{"compound": "silver substituted for silicon at the (110) twin boundary in MnP-structured NiSi", "system": "substituting on the most open Si site, one solute atom per 0.68 nm²", "method": "r²SCAN", "remark": "not checked against measurements", "bulk-to-segregation-site energy difference for the solute, substitutional in bulk NiSi as reference (negative = exothermic segregation) [eV]": -0.11}